Formula  Case  Functional  Remark  Result
gaseous CClI2  name: chlorodiiodomethyl radical  ωB97M-V//ωB97X-D3(BJ)  -  C 2p character of the orbital vacated on vertical ionization 48 %; I 5p character of the orbital vacated on vertical ionization 32 %; Cl 3p character of the orbital vacated on vertical ionization 14 %; hole-orbital weight outside the occupied free-atom shells (vertical ionization) 4 %; rms radius of the orbital vacated by ionization without geometry relaxation 1.9 angstrom
the gas-phase silylation Mo(N(CH3)2)4 + SiH4 → Mo(N(CH3)2)3(SiH3) + HN(CH3)2  -  transition-state theory with Eckart tunneling on PBE0-D3(BJ)//ωB97X-D3(BJ) (ωB97X-V for some structures)  not checked against measurements; needs a change of spin, so may be far slower  log10 of the high-pressure rate constant k∞ (cm³ molecule⁻¹ s⁻¹) on the singlet potential energy surface at T = 100 °C -27.7; log10 of the high-pressure rate constant k∞ (cm³ molecule⁻¹ s⁻¹) on the singlet potential energy surface at T = 200 °C -24.8; log10 of the high-pressure rate constant k∞ (cm³ molecule⁻¹ s⁻¹) on the singlet potential energy surface at T = 300 °C -22.7; log10 of the high-pressure rate constant k∞ (cm³ molecule⁻¹ s⁻¹) on the singlet potential energy surface at T = 400 °C -21.3
InGaZnO4 quenched into the amorphous state at 3 K ps⁻¹  In atom (neighbours O at 2.05, 2.15, 2.16, 2.21, 2.22 and 2.25 Å; nearest metal Ga at 3.01 Å), defect-free, quenched sample 4  HSE06 ΔSCF on r2SCAN geometries  not checked against measurements; a learned potential made the glass  ΔEB(In 3d) with respect to the pristine-film In average -0.08 eV
half-Heusler ZnNiSb  r2SCAN structure  r2SCAN + spin-orbit coupling + Boltzmann transport with a constant mean free path  not checked against measurements  three-axis average of the transverse orbital MR at a field-mean free path product of 100 T nm 0.50 %; three-axis average of the transverse orbital MR at a field-mean free path product of 1000 T nm 18 %; longitudinal orbital magnetoresistance Δρ/ρ at Bℓ = 100 T nm, averaged over three axes 0.46 %; longitudinal orbital magnetoresistance Δρ/ρ at Bℓ = 1000 T nm, averaged over three axes 16 %
amorphous Al2O3 with 7.2 OH per nm²  reaction [C4H10O3Si]H* + MoCl5 → [C4H10O3Si]MoCl4* + HCl at a full inhibitor layer of butyltrihydroxysilane (bound by Si(nBu)(OH)3 + OH* → SiC4H11O3* + H2O; 3.6 per nm²), less one molecule per cell,, 1.11 nm² cell  r2SCAN+rVV10  one patch of a glass that a learned potential made; the reference layer relaxed to a lower form; the slab has a lower form  transition-state H–Cl distance (reacting atoms) 1.48 angstrom; transition-state Mo–O distance (reacting atoms) 1.99 angstrom; transition-state O–H distance (reacting atoms) 1.33 angstrom; transition-state Mo–Cl distance (reacting atoms) 2.60 angstrom
tetragonal (P42/nmc) Hf0.5Zr0.5O2 doped with 6.25 at.% Ge (cation basis)  stress-free, one quasi-random Hf15Zr15Ge2O64 cell  GGA-PBEsol  not checked against measurements  shortest cell edge in the pseudocubic setting 5.049 angstrom; pseudocubic lattice parameter bpc, with apc ≤ bpc ≤ cpc 5.049 angstrom; length of the longest pseudocubic cell edge 5.183 angstrom
β-Si3N4  silicon monovacancy, charge 0, spin 1, about Cs symmetry, nucleus: Si with 4 N at 1.73 to 1.74 Å, 4.38 Å from the atom with the most spin, mean of 2 alike  HSE06 hybrid DFT  -  integrated spin magnetization in the atom's Voronoi volume 0.002 electrons; p-projected spin magnetization within the atom's PAW sphere 0.002 electrons
CO on aminated monoclinic HfO2(001) bearing 3.8 nm⁻² bridging NH2 and 3.8 nm⁻² bridging OH  coverage 0.95 per nm², intact  r2SCAN+rVV10  not checked against measurements; the surface is metastable, as it has a lower form  adsorbate binding energy Eb (more negative = stronger binding) -0.46 eV